Computed values

Formula, System, Functional, Remark, Al 2p3/2 binding energy shift relative to the substrate peak [eV]
hydroxylated α-Al2O3(0001) slab carrying 15.3 bridging OH groups per square nanometer of surface, "Al atom (bonded to 3 F, and to O of the surface) of intact adsorbed AlF3, at a coverage of 0.73/nm²", PBEsol ΔSCF on r²SCAN+rVV10 geometries, "its lab check passed, but had no case like this", 2.01